Q: What does HISS give for a Co_Al center in rhombohedral LaAlO3 (net spin 1 μB at charge +1 and 0 μB at charge 0) (remark: such values missed their lab check)?
A: The vertical PL energy, conduction band electron captured by the defect at q = +1 is 4.14 eV, the vertical electron photoionization energy of the defect in charge state 0 is 5.90 eV, the vertical emission energy for radiative hole capture at charge state 0 is 0.26 eV and the vertical photoionisation energy for hole release from charge state +1 is 2.02 eV.

Q: What does ωB97X-D3(BJ) give for the gas-phase IrHF5···SiH4 adduct formed prior to ligand exchange to IrH2F4 and SiH3F (quartet)?
A: The ΔS(298 K, 1 bar) relative to separated reactants is -84.5 J/(mol K), the total Hirshfeld charge of the reactant 1 fragment is 0.03 e and the net spin population on the first reactant fragment is 3.00.

Task: estimate the LDA result for perovskite BaTiO3 with 4 K for Ba and 4 Ta for Ti in 8 formula units (one quasi-random cell, stress-free, space group Cc, pseudocubic axes a ≤ b ≤ c, single domain at 0 K and fixed strain) (remark: the same calculation in r2SCAN+rVV10 missed its lab check; the cell is polar, so this may be a frozen ferroelectric's response).
Answer: minimum eigenvalue of the total (electronic + ionic) dielectric tensor 69.8, intermediate principal component of the diagonalized static dielectric tensor 79.1 and largest principal static dielectric constant 108

Q: What does CCSD(T)//ωB97X-D3(BJ) give for the protolytic elimination of CH4 from SnH(CH3)3 + H2 to form SnH2(CH3)2 in the gas phase?
A: The reaction enthalpy ΔHr (298 K) is -28.2 kJ/mol.

Task: estimate the r²SCAN+rVV10 result for a 6-layer stack of BN in Ab Ca Ab Ca Ab Bc stacking (sites lettered from the bottom, anions in capitals) (remark: not checked against measurements).
Answer: binding energy per interface between layers 21.72 meV Å⁻²

Task: estimate the HSE06 at r²SCAN's lattice result for the B_Si–Cr_i center in diamond cubic Si (Fd-3m, #227) (charge 0, C3v symmetry) (remark: further local modes may be missing).
Answer: smallest bond length r(B–Si) at the defect centre (64-site cell, one-point Brillouin-zone sampling) 2.065 Å

Task: estimate the DD-PBE0 on HSE06 geometries result for Cl on C's site next to Ti on Si's site in 4H-SiC (P63mc) (4H polytype, charge +2, spin 1/2, on the quasi-cubic site of C and the quasi-cubic site of Si, about Cs symmetry, nucleus: C with 4 Si at 1.86 to 1.89 Å, 4.02 Å from the atom with the most spin, mean of 2 alike).
Answer: A_iso(¹³C) 15.1 MHz, dipolar ¹³C hyperfine coupling constant T (A∥ = a_iso + 2T) 1.04 MHz and atomic spin population (Voronoi partitioning) 0.011 electrons

Task: estimate the r²SCAN ΔSCF on r²SCAN+rVV10 geometries result for a Zr atom (in C4H13N2OZr; bonded to 2 N and O, and to 3 O of the surface) of the adsorbed product of the step O-Zr(NMe2)3* + H2O → O-Zr(NMe2)2(OH)* + HNMe2 (earlier: Zr(NMe2)4 binds at O-H and loses NMe2 as HNMe2) on (0001) face of hexagonal-phase La2O3 after hydroxylation, with OH at an areal density of 10.0 nm⁻² (coverage 0.83 per nm²) (remark: its lab check passed, but had no case like this; one of several forms of this termination; the surface is metastable, as it has a lower form; its calibration, in a metal, may not carry over; the product may have lower forms; a little less sure, as it converged slowly; less sure for a transition metal in a compound).
Answer: Zr 3d5/2 BE (vs. E_vac of the adsorbate-free surface, one-point calibration to experiment) 184.17 eV

Q: What does r²SCAN+rVV10//rev-vdW-DF2 give for the reaction Ir(Me-amd)(CO)2* → Ir(CH3NC(CH3)NCH2)(CO)2* + H* on Ir(111) precovered with 5.6 NH per nm² (1.61 nm² cell, Me-amd: N,N'-dimethylacetamidinate) (remark: the same calculation in rev-vdW-DF2 missed its lab check on clean surfaces' barriers; the layer has a lower arrangement that the search missed; the layer rearranges into a higher form than its reference, and a lower one may exist; the search may have missed a lower arrangement of the layer)?
A: The activation energy from the adsorbed reactant is 0.88 eV, the Ea,app (from the gas-phase reactant) is -2.25 eV and the difference in gas-referenced transition-state energy between the covered and clean surfaces (covered − clean) is 1.31 eV.

Q: What does r²SCAN+rVV10 give for a shorted ZrO2-based FeCAP (Pca21 phase, (111) orientation) with V(111) electrodes (6 cation planes thick, bcc V strained to fit the film, abrupt single-domain model, polarization counted from cubic fluorite, at the interface that the polarization points away from) (remark: not checked against measurements; an electrode reconstructed)?
A: The interfacial O–V contact density (O in the film, V in the electrode) is 15.3 per nm², the shortest O(film)–V(electrode) distance is 1.92 Å, the mean interfacial bond length between film O and electrode V is 2.03 Å, the interfacial Zr–V contact density (Zr in the film, V in the electrode) is 39.4 per nm², the shortest Zr(film)–V(electrode) distance is 2.79 Å and the mean interfacial bond length between film Zr and electrode V is 3.44 Å.

Task: estimate the B3LYP-D4/C-PCM result for the first transition state in the aqueous oxidation of the Si-Ge bond of SiH(OH)2-GeH3 (a cluster model of SiGe) by H2O2 with NH3 (3 further explicit waters, etchant at 1 mol/L, its parts already together, multistep oxidation; at this point: Si-O forms and H transfer).
Answer: internuclear distance of the scissile Si–Ge bond to the leaving group 2.395 Å, imag. freq. (abs. value) 439 1/cm, forming Si–O bond distance 2.184 Å and angle between the forming bond and the leaving-group bond 80 °

Task: estimate the PBEsol on HSE06 geometries result for Mg on Hf's site next to interstitial Cu in monoclinic HfO2 (P21/c) (charge 0, spin 1/2, about C1 symmetry, nucleus: Mg with 6 O at 2.01 to 2.33 Å and 1 Cu at 2.46 Å, part of the defect, 2.46 Å from the atom with the most spin).
Answer: ²⁵Mg quadrupolar coupling constant CQ 4.54 MHz and atomic spin population (Voronoi partitioning) -0.002 electrons